According to ωB97M-V//ωB97X-D3(BJ), the gas-phase dissociative ionization e⁻ + YCp2(SiH3) → YCp2 + SiH3⁺ + 2 e⁻ (remark: not checked against measurements) has an E_th (thermochemical, 0 K) of 10.89 eV.

At the PBE0-D3(BJ)//ωB97X-D3(BJ) level, the gas-phase ion-pair formation e⁻ + MgCpCl → MgCp⁺ + Cl⁻ + e⁻ (remark: not checked against measurements) shows an E_th (thermochemical, 0 K) of 7.88 eV.

At the PBE0-D3(BJ)//ωB97X-D3(BJ) level, gas-phase CO⁺ formation via e⁻ + Mn(SiH3)(CO)5 → Mn(SiH3)(CO)4 + CO⁺ + 2e⁻ (remark: not checked against measurements) shows an E_th (thermochemical, 0 K) of 15.93 eV.

At the B2GP-PLYP-D3(BJ)//ωB97X-D3(BJ) level, the gas-phase dissociative ionization e⁻ + NiMe2(cod) → NiMe(cod) + CH3⁺ + 2 e⁻ (cod: 1,5-cyclooctadiene) (remark: not checked against measurements; spin-contaminated) shows an E_th (thermochemical, 0 K) of 12.19 eV.